Computed values

O4TiW [No. 113], (0 0 1) face, 11.6 Å slab; LDA; surface energy per unit area: 1.98 J/m2
Ge6Nb2Ta [No. 21]; WC; average DOS within approximately ±0.4 eV of the Fermi level: 0.346 states/eV per atom
OSSr2 [No. 166], (11-20) face, 4.0 Å slab; PBE; mean NN distance: 2.452 Å; vertical distance between the film's topmost and bottommost nuclei: 2.508 Å; shortest nearest-neighbor distance: 2.313 Å
Al2O3 (aluminium oxide) [No. 160], substitutional N on the O site (site 2 of 3), 8.33% N doping, -2% biaxial strain in the (0001) plane; PBE; total spin magnetic moment of the cell: 0.999 μB; max. atomic spin moment m_s: 0.467 μB
NaLiCO3 [C2/m]; r2SCAN (remark: doubtful: it includes the strain energy of another functional's geometry); formation energy referenced to the C2/m phases of Na2CO3 and Li2CO3: 57.49 meV/atom
Hf2CSn MAX phase [P63/mmc], B substituting for C, 1 in 8; r2SCAN; unit cell dimension a: 3.345 Å; length of lattice vector c: 14.39 Å; mean dopant–neighbour distance over the 6 closest atoms: 2.312 Å; change in average atomic volume: 0.854 %
Al2CS [No. 156], (11-20) face, 8.6 Å slab; PET-MAD-S 1.6+D3(BJ) (machine-learned potential); surface energy per unit area: 1.41 J/m2
D022 TaAl3 [I4/mmm], Zn substituting for Al (site 1 of 2), 2.08% Zn; PBEsol; average DOS within approximately ±0.4 eV of the Fermi level: 0.189 states/eV per atom